Computed values

Within r2SCAN on HSE06 geometries, the N–La complex (N_{O}–La_{Zr}) in monoclinic zirconium(IV) oxide (charge +1, spin 1/2, on the O site with 3 Zr at a mean 2.09 Å, about C1 symmetry, nucleus: Zr with 7 O at 2.06 to 2.33 Å, 3.22 Å from the atom with the most spin) is found to have a quadrupolar coupling constant of ⁹¹Zr of -49.1 MHz and an atomic spin population (Voronoi partitioning) of 0.007 electrons.